Within HSE06 on r²SCAN geometries, a Zn atom (bonded to 4 O; 2.36 Å from the defect) at interstitial H (charge -1; as a hydroxyl; nearest metals Zn at 2.4 Å, Ga at 2.4 Å, Zn at 2.7 Å, In at 3.1 Å and In at 3.3 Å) in amorphous InGaZnO4 (remark: such values missed their lab check; a learned potential made the glass; metals trap two of the electrons, and in HSE06 such forms are almost never as stable as charge +1; includes a lasting rearrangement of the glass; the sign means little, as η is near 1) is found to have a quadrupole coupling C_Q of ⁶⁷Zn of -22.7 MHz.